## MgZn2O3 (C2), C2 order with 50% unlike pairs
MACE-MPA-0 (machine-learned potential) results
configurational energy relative to the ordered C2 structure containing 56% unlike pairs: 1.152 meV per atom